Computed values

At the r²SCAN level, LaRu2FeO6 (R3) (+2.4% biaxial strain in the (0001) plane, other dimensions held) shows a mean distance to the nearest neighbour of 2.090 Å, a shortest distance from Fe to its first shell of neighbours of 2.109 Å and a longest distance from Fe to its first shell of neighbours of 2.150 Å. At the r²SCAN level, Pd2Ni3GeSi3 (#38) (shear strain of +2.4% between the [010] and [100] directions) shows a mean distance to the nearest neighbour of 2.382 Å, a shortest distance from Ge to its first shell of neighbours of 2.558 Å and a longest distance from Ge to its first shell of neighbours of 2.810 Å.